DFT results

With r²SCAN, we obtain for Li3BAs2Se8 in P-4 a Bader charge on Se of -0.58 e.

Calculations on Li5Hg2As3Se12 in I-4 with r²SCAN yield a Bader charge on Se of -0.60 e.

With r²SCAN, we obtain for LiAs3Se5 in P-1, No. 2 a Bader charge on Se of -0.52 e.